Compound & Space group & Case & Theory & Remark & Surface energy σ [J/m²] \\
\hline
Y₂Zn₂Al(100) slab & P4/mbm & 10.4 Å thick layer & GGA-PBEsol & - & 1.34 \\
Ga₂BAs₂Sb(100) slab & Imm2 & 9.7 Å thick layer & r²SCAN+D3(BJ)+SOC & doubtful: it includes the strain energy of another functional's geometry & 0.91 \\
beta-nickel diphosphate(110) slab & - & 9.9 Å thick layer & BEEF-vdW & not the ground state; doubtful: it includes the strain energy of another functional's geometry & 0.37 \\
V₂WRh(110) slab & P4/mmm & 4.3 Å thick layer & SevenNet-0 (machine-learned potential) & - & 2.65 \\
Co2PtNi3 & Amm2 & (010) surface, 5.1 Å film & GGA-PBEsol & doubtful: the cells may differ in a second way, such as a distortion that only some of them made, so their differences needn't come from the stated change & 2.59 \\
La₄PdNi(101) slab & P4/mcc & 4.7 Å thick layer & MACE-MPA-0 (machine-learned potential) & - & 0.59 \\
BaPt₄Si₄(100) slab & I4/m & 12.7 Å thick layer & HSE & doubtful: it includes the strain energy of another functional's geometry & 1.31 \\
KSrRhH₆(110) slab & F4̄3m & 8.1 Å thick layer & mBEEF & doubtful: it includes the strain energy of another functional's geometry & 0.43 \\
ZrOsAs & P-62m & (10-10) surface, 22.7 Å film & GAM & doubtful: it includes the strain energy of another functional's geometry & 2.32 \\
SnAu(110) slab & Pm3̄m & 9.9 Å thick layer & MS0 & doubtful: it includes the strain energy of another functional's geometry & 0.41 \\
BaAgZn₂(112̄0) slab & R3m & 4.5 Å thick layer & GGA-PBEsol & - & 0.73 \\
TiCoP & Pnma & (001) surface, 13.5 Å film & HISS & doubtful: it includes the strain energy of another functional's geometry & 3.09 \\